DFT results

At the DFT-HSE06 level, a substitutional C impurity at the O site neighboring a substitutional Li impurity at the Ga site (CO–LiGa) in β-gallia [C2/m, monoclinic] (charge +1, spin 1/2, on the Ga site with 6 O at a mean 2.00 Å and the O site with 4 Ga at a mean 2.01 Å, about Cs symmetry, nucleus: Ga with 4 O at 1.82 to 1.90 Å, 2.94 Å from the atom with the most spin, mean of 2 alike) (remark: this charge is never the stable one; the isotropic part lacks core polarization) shows a ⁶⁹Ga A-tensor eigenvalue of least magnitude of 125 MHz, an intermediate-magnitude principal value of the ⁶⁹Ga hyperfine tensor of 126 MHz and a gallium-69 hyperfine parameter along the principal axis of strongest coupling of 145 MHz.
At the DFT-HSE06 level, a substitutional B impurity at the Ga site neighboring a substitutional Zn impurity at the Ga site (BGa–ZnGa) in gallium(III) nitride (GaN) (charge 0, spin 1/2, about C1 symmetry, nucleus: Ga with 4 N at 1.92 to 1.94 Å, 1.94 Å from the atom with the most spin) (remark: the isotropic part lacks core polarization) shows a ⁶⁹Ga A-tensor eigenvalue of least magnitude of -88.6 MHz, an intermediate-magnitude principal value of the ⁶⁹Ga hyperfine tensor of -96.4 MHz and a gallium-69 hyperfine parameter along the principal axis of strongest coupling of -100 MHz.